When monoclinic Ba₃Mg₂Zn₄ [C2/m] is calculated with r²SCAN, the plasma frequency ωp is 2.91 eV, the √⟨v_F²⟩ is 3.83 ×10⁵ m/s, the electrical resistivity times electron MFP is 25.0 ×10⁻¹⁶ Ω m², the lowest free-carrier plasma energy is 2.08 eV, the maximum plasma frequency is 3.78 eV and the resistivity scaling figure of merit ρλ for the best axis is 15.7 ×10⁻¹⁶ Ω m².
When trigonal Mg₆Pd₁₀Ag [P-31m] is calculated with r²SCAN, the DOS at EF is 0.26 per eV per atom.
We ran r2SCAN+rVV10 on monoclinic C₇H₅I₂O₂Re [C2/m] and found that its electron effective mass at 18° from the a axis is 1.5 m0, its electron effective mass at 18° from the normal to the ab plane is 5.8 m0 and its b-axis electron effective mass is 15 m0.
We ran r²SCAN on tetragonal Ba₂Pd₄Zn₃Ga [P-4m2] and found that its plasma frequency ωp is 3.74 eV, its √⟨v_F²⟩ is 4.82 ×10⁵ m/s, its electrical resistivity times electron MFP is 19.1 ×10⁻¹⁶ Ω m², its lowest free-carrier plasma energy is 2.55 eV, its maximum plasma frequency is 4.20 eV and its resistivity scaling figure of merit ρλ for the best axis is 15.4 ×10⁻¹⁶ Ω m².
When Ti6ZnBi2 [P-62m] is calculated with r²SCAN (remark: metallic, and in good metals electrons carry most of the heat), the bulk/shear modulus ratio is 1.98, the longitudinal elastic wave velocity (vl) is 4.81 km/s, the sound velocity vT (shear mode) is 2.64 km/s, the mean acoustic wave velocity is 2.94 km/s, the Debye characteristic temperature is 329 K and the κph,min is 0.79 W m⁻¹ K⁻¹.
We ran r2SCAN+rVV10 on monoclinic CuIn₂Te₄ [C2/m] and found that its barycentre of the filled part of the Te 5s band referenced to the Fermi energy is -11.40 eV, its Te 5p orbital occupancy per atom is 4.3 and its barycentre of the filled part of the Te 5p band referenced to the Fermi energy is -3.02 eV.
When Mg6Bi2AsN [Fm-3m] is calculated with r2SCAN shifted to the HSE06 gap + spin-orbit coupling, the refractive index extrapolated to infinite wavelength is 4.09, the ε∞ is 16.7, the real refractive index (589 nm) is 4.60, the direct optical absorption onset E_onset at 1 μm⁻¹ is 0.56 eV, the calculated E_onset − Eg is 0.18 eV and the direct optical absorption onset E_onset at 10 μm⁻¹ is 1.61 eV.
We ran HSE06 on trigonal CaScOsO₆ [P-31c] and found that its calculated Eg (direct) is 0.98 eV.
When triclinic Sr₁₃Ca₂ [P-1] is calculated with r²SCAN, the stiffness coefficient c45 is 3.4 GPa, the stiffness coefficient c46 is -0.4 GPa and the stiffness coefficient c56 is -0.4 GPa.
When orthorhombic NbPdAu [Pnma] is calculated with r²SCAN, the optical reflectivity R at 450 nm is 49 %, the optical reflectivity R at 550 nm is 53 %, the optical reflectivity R at 633 nm is 59 % and the optical reflectivity R at 650 nm is 60 %.
When orthorhombic LuPtSi [Pnma] is calculated with r²SCAN, the ⟨V_Bader⟩(Lu) is 13.7 Å3, the ⟨V_Bader⟩(Pt) is 24.4 Å3 and the ⟨V_Bader⟩(Si) is 15.0 Å3.
We ran r²SCAN on tetragonal BaTa₂Nb₂O₆ [P4/mmm] and found that its Ba 5p orbital occupancy per atom is 5.9, its barycentre of the filled part of the Ba 5p band referenced to the Fermi energy is -13.87 eV, its Ta 5d orbital occupancy per atom is 3.0, its barycentre of the filled part of the Ta 5d band referenced to the Fermi energy is -4.37 eV, its Nb 4d orbital occupancy per atom is 3.7 and its barycentre of the filled part of the Nb 4d band referenced to the Fermi energy is -3.44 eV.
When orthorhombic RaH₂Cl₄ [Fddd] is calculated with r2SCAN + spin-orbit coupling, the band gap Eg including spin-orbit coupling (r2SCAN) is 6.17 eV.
We ran HSE06 on monoclinic Au₂P₂Se₆ [C2/m] and found that its calculated electronic band gap is 0.00 eV.
We ran r²SCAN on orthorhombic Y₆Co₂Al [Immm] and found that its net magnetic moment μ is 0.04 μB/atom.
When hexagonal In₂Nb₃Se₄S₂ [P-6m2] is calculated with r2SCAN+rVV10, the plasma frequency ωp is 2.00 eV, the √⟨v_F²⟩ is 3.20 ×10⁵ m/s, the electrical resistivity times electron MFP is 41.3 ×10⁻¹⁶ Ω m², the lowest free-carrier plasma energy is 1.12 eV, the maximum plasma frequency is 2.32 eV and the resistivity scaling figure of merit ρλ for the best axis is 31.2 ×10⁻¹⁶ Ω m².